crystal & space group & case & functional & remark & result \\
\hline
monoclinic EuAuAg & C2/m, #12 & - & r2SCAN meta-GGA & doubtful: it includes the strain energy of another functional's geometry & energy of formation -0.60 eV per atom \\
monoclinic Zn$_{3}$Cd$_{2}$S$_{2}$Te$_{3}$ & Cm, #8 & - & GGA-PBEsol & - & hole mass (harmonic mean over directions) 0.368 m_e \\
rhombohedral SrCu$_{6}$F$_{8}$ & R$\bar{3}$, #148 & - & r2SCAN meta-GGA & doubtful & lattice constant c 8.839 Å \\
orthorhombic Pd$_{2}$B & Pnnm, #58 & -1.6% uniaxial deformation along [010] & r2SCAN meta-GGA & - & longest distance from B to its first shell of neighbours 2.130 Å; mean transverse strain 0.752 % \\
cubic Cs$_{2}$CrBr$_{6}$ & Fm$\bar{3}$m, #225 & - & MS-B86bl & - & density of states within about 0.2 eV of the Fermi level 1.659 states/eV per atom; spin polarisation near the Fermi level 53.19 %; largest spin moment on one atom 2.815 μB \\
tetragonal ScAg$_{2}$O$_{4}$ & I4$_{1}$/a, #88 & +0.75% uniaxial deformation along [001] & PET-MAD-S 1.6 (machine-learned potential) & - & volume 11.5 Å³ per atom \\
MgTcF6 & R-3 & at 10 GPa & MS0 & doubtful: the average over energy may be far from the value at the Fermi level itself, and can even change the other way & density of states within about 0.2 eV of the Fermi level 1.272 states/eV per atom \\
Mn4Si7 & P-4c2 & -0.8% uniaxial strain along [001] & LAK & - & mean electron mass 1.82 electron masses \\